First-principles data

When monoclinic ScPt2Si2 [No. 12] is calculated with r2SCAN, the 3d orbital population per Sc atom (occupied states) is 1.8, the occupied Sc 3d band centre relative to EF is -2.45 eV, the 5d orbital population per Pt atom (occupied states) is 9.0, the occupied Pt 5d band centre relative to EF is -4.64 eV, the 3p orbital population per Si atom (occupied states) is 3.0 and the occupied Si 3p band centre relative to EF is -4.55 eV.
We ran r2SCAN on orthorhombic V6Mo5As [No. 71] and found that its resistivity × MFP, worst axis is 20.5 ×10⁻¹⁶ Ω m².
When tetragonal Sr2MgAu4Al3 [No. 115] is calculated with r2SCAN, the modulus of rigidity is 20.7 GPa, the E-modulus is 56.8 GPa, the Poisson's ratio (μ) is 0.37, the density is 8.11 g/cm^3, the B is 74.8 GPa and the elastic anisotropy (universal index) is 0.63.
When tetragonal ordered Cs0.75Na0.25O2 [No. 121] is calculated with r2SCAN, the electron effective mass for density of states calculations is 12 m0, the effective density of states in the conduction band at 300 K is 1.1e+21 cm⁻³, the spacing of the two lowest conduction bands in the spin channel of the CBM is 0.07 eV, the mh* is 38 m0, the effective hole mass for density of states calculations is 25 m0 and the Nv at 300 K is 3.1e+21 cm⁻³.
We ran r2SCAN on Ti3Sn [Pm-3n] and found that its Ti 3d partial density of states at the Fermi level per eV per Ti atom is 0.71, its Sn 5s partial density of states at the Fermi level per eV per Sn atom is 0.009 and its Sn 5p partial density of states at the Fermi level per eV per Sn atom is 0.10.
We ran r2SCAN+rVV10 on monoclinic SrNpBr6 [No. 12] and found that its CB effective mass mn* within the layers is 6.1 m0, its electron effective mass for density of states calculations is 3.8 m0, its effective density of states in the conduction band at 300 K is 1.9e+20 cm⁻³, its spacing of the two lowest conduction bands in the spin channel of the CBM is 0.01 eV, its opposite-spin CB edge relative to the overall CB minimum is 0.69 eV and its mh* is 7.4 m0.
We ran r2SCAN+rVV10 on Ni2PtS6 [C2/m] and found that its C46 is 8.7 GPa.
We ran r2SCAN on trigonal LaZn2P2 [No. 164] and found that its ε2^inter(0.5 eV) is 3.3, its ε2^inter(0.75 eV) is 3.1, its ε2^inter(1 eV) is 3.1, its ε2^inter(1.25 eV) is 13, its ε2^inter(1.5 eV) is 9.6 and its ε2^inter(2 eV) is 6.0.
When monoclinic TlLa(SeO3)2 [No. 15] is calculated with r2SCAN, the energy above the convex hull is 15 meV atom⁻¹, the cohesive energy of the solid is 4.50 eV per atom, the density is 5.60 g/cm^3 and the E_form (SOC) is -1.670 eV per atom.
When orthorhombic KAg2TaSe4 [No. 40] is calculated with HSE06, the calculated band gap is 2.43 eV.
When Pt4Zn4Ga3 [Immm] is calculated with r2SCAN, the density of states at the Fermi level is 0.37 per eV per atom.
We ran r2SCAN on Sc3SbO7 [Cmcm] and found that its Pugh ratio (K/G) is 1.81, its longitudinal speed of sound is 8.20 km/s, its transverse speed of sound is 4.62 km/s, its average sound velocity is 5.14 km/s, its TD is 679 K and its κph,min is 1.9 W/mK.